First-principles data

Formula & Space group & System & Theory & Result \\
\hline
SnSc₂Se₂Te₂ & - & free-standing 2D crystal & HSE & calculated min. direct gap 0.910 eV \\
TaNbVN₃ & P6̄m2 & P6̄m2 ordered phase, 14% dissimilar pairs & PET-OMat-S (machine-learned potential) & E_form -1.1 eV per atom \\
YPbPI₂ & P6̄m2 & at 6 GPa & PBE+D3(BJ) & lowest optical phonon frequency at Γ (imaginary shown as negative) -175.1 cm^-1 \\
WSSe & P6̄m2 & at 3 GPa & PBE+D3(BJ) & relative change in volume ΔV/V0 -4.594 % \\